At the HSE06+D3 level, In3Al3S2Te4 [Cm] shows an average bond length from S to its 3 closest atoms of 2.446 Å.
At the DFT-HSE06 level, Sc substituting for Ti (12-fold site) in Ti5Co2 [P-1] (1 in 20) (remark: doubtful: the cell isn't fully relaxed) shows an average DOS within approximately ±0.4 eV of the Fermi level of 0.422 states/eV per atom.
According to DFT-r2SCAN, the point defect H_O in Al₂ZnO₄ spinel (1 in 16) has a lattice parameter along the a axis of 8.123 Å, an average of the 4 shortest interatomic distances from the doping site of 1.984 Å and a per-atom volume change ΔV/V0 of 1.589 %.
According to DFT-r2SCAN, the (100) facet of tetragonal Ag₄Pt₅ [#139] (8.5 Å film) has a nearest-neighbor distance averaged over all atoms of 2.727 Å, a height difference between the highest and lowest nuclei in the film of 7.397 Å and a smallest interatomic separation of 2.649 Å.
According to rVV10, monoclinic ordered In₀.₂₅Al₀.₆₂₅Ga₀.₁₂₅Te₀.₁₂₅Se₀.₃₇₅S₀.₅ [#8] has a formation energy from the elements of -0.7 eV/atom.
At the MVS level, a slab model of the (111) surface of Tl₃Yb (about 8 Å thick, with Pb for the outermost Tl) (remark: doubtful) shows a work function φ of 3.9 eV.
At the DFT-r2SCAN level, the (001) facet of tetragonal W₂Ti [#139] (4.7 Å film) shows an average DOS within approximately ±0.2 eV of the Fermi level of 0.931 states/eV per atom.
According to DFT-r2SCAN, the neutral point defect Ru_Ti (site 1 of 3) in orthorhombic Ru₆TaTi₅ [#71] (24-atom cell, from the pure elements) has a formation enthalpy of 2.7 eV.
According to TM, the (010) facet of orthorhombic TlRbCsSb [#44] (9.3 Å film) has a work function φ of 2.1 eV.
According to optB88-vdW, the (11-20) surface of TlCdCrCl6 [P312] (6.5 Å film) has a CBM depth below vacuum of 5.7 eV.
At the DFT-PBEsol level, the neutral point defect Zr_Nb (site 2 of 2) in monoclinic CrNb₄ZrC₆ [#10] (24-atom cell) (remark: not the ground state) shows an average outward breathing displacement of the defect's nearest neighbours of 0.037 Å and a maximum displacement of a host atom from its unrelaxed position of 0.043 Å.
According to r²SCAN+SOC, the point defect Zn_In (next to 4 Ag and 8 Ti) in orthorhombic In₃AgTi₄ [#69] (1 in 12) (remark: doubtful: it includes the strain energy of another functional's geometry) has an energy of substitution of 0.4 eV.
At the HSE06+D3(BJ) level, a sheet of W2Mo3S5Se5 [Cm] (2 layers) shows a theoretical smallest direct gap of 1.846 eV.
According to DFT-PBEsol, orthorhombic Cd₅ZnNiMn [#38] has a V/N of 17 Å³ per atom.
According to BEEF-vdW, the point defect Cs_Ba in Ruddlesden-Popper ZrBa₂O₄ [#139] (1 in 10) has a maximum site-projected spin moment of 0.140 Bohr magnetons.
According to DFT-PBEsol, trigonal Al₄Nb₇TiC₄ [#156] has an average DOS within approximately ±0.4 eV of the Fermi level of 0.373 states/eV per atom, a Voigt–Reuss–Hill shear modulus of 118.7 GPa, an E_VRH of 291.3 GPa, a C11 of 322.5 GPa, a C12 of 95.03 GPa and a C13 of 116.4 GPa.
According to DFT-r2SCAN, the point defect Ta_Hf in trigonal HfCrAs₂ [#164] (1 in 8) has an energy of substitution of 1.3 eV.
According to DFT-r2SCAN, the point defect La_Yb in tetragonal In₅RhYb [#123] (1 in 4) has a lattice parameter along the a axis of 4.640 Å, a c-axis length of 7.514 Å, an average of the 12 shortest interatomic distances from the doping site of 3.299 Å and a per-atom volume change ΔV/V0 of 1.657 %.
At the MACE-MPA-0 (machine-learned potential) level, the neutral point defect V_Hg (site 2 of 2) in rhombohedral ordered Hg₀.₂₅Zn₀.₇₅S [#160] (48-atom cell, from the pure elements) shows a formation enthalpy of 1.4 eV.
At the DFT (LDA) level, a slab model of the (001) surface of PbLiCsSe₂ (about 10 Å thick (on the ordered crystal's own axes)) shows a valence band maximum below the vacuum level of 4.0 eV.
At the DFT-PBEsol level, a slab model of the (001) surface of CrW (about 13 Å thick ({110} on the underlying cubic axes), with V for the outermost Cr) shows a nearest-neighbor distance averaged over all atoms of 2.578 Å, a thickness d from the bottommost to the topmost atom of 10.60 Å and a minimum distance d_min from a substitution site to any atom in the rest of the slab of 2.569 Å.
At the HSEsol level, the (112̄0) facet of hexagonal Ga₅Sr [#191] (11.4 Å film) (remark: doubtful: it includes the strain energy of another functional's geometry) shows a specific surface energy of 0.7 J/m².
At the DFT-r2SCAN level, hexagonal Ga₂Ti₆As [#189] shows a formation energy from the elements of -0.6 eV/atom.
According to DFT-PBEsol, the point defect Zn_Cu in cubic Cu₄IrNb [#216] (1 in 16) has an average DOS within approximately ±0.4 eV of the Fermi level of 0.395 states/eV per atom.
According to DFT-r2SCAN, ScTi3Ni8 [R3m] has an average DOS within approximately ±0.4 eV of the Fermi level of 1.057 states/eV per atom.
At the MEAM (force field) level, rhombohedral Ti₄N₃ [#166] (remark: doubtful: the cell is unstable against strain in DFT) shows a Voigt–Reuss–Hill shear modulus of 97.91 GPa, an E_VRH of 255.1 GPa, a C11 of 403.9 GPa, a C12 of 139.1 GPa, a C13 of 142.2 GPa and a C33 of 301.0 GPa.
At the DFT-PBEsol level, a slab model of the (101) surface of AgTiZr (about 10 Å thick) shows a lattice parameter along the a axis of 3.455 Å, a b of 9.912 Å, a nearest-neighbor distance averaged over all atoms of 2.793 Å and a thickness d from the bottommost to the topmost atom of 8.572 Å.
According to PET-OMat-S (machine-learned potential), the neutral point defect V_N (site 1 of 6) in trigonal Al₅InN₆ [#156] (48-atom cell, from the pure elements) has a formation enthalpy of 4.5 eV.
At the r²SCAN+rVV10 level, the (001) surface of CaCoF4 [I41/a] (8.2 Å film) shows a CBM depth below vacuum of 3.5 eV.
At the DFT-HSE06 level, a neutral Al-on-Ga antisite (5-fold site) in Ba2AuGa3Al4 [P-4m2] (30-atom cell) shows an average DOS within approximately ±0.4 eV of the Fermi level of 0.298 states/eV per atom.
According to optB88-vdW, the neutral point defect V_O in monoclinic MnC₆N₆H₈O₂ [#12] (46-atom cell) has a total spin magnetic moment of the cell of 10 Bohr magnetons and a maximum site-projected spin moment of 4.466 Bohr magnetons.
According to r²SCAN+rVV10, the (001) facet of tetragonal CdRb₂F₄ [#139] (6.9 Å film) has a theoretical smallest direct gap of 5.577 eV.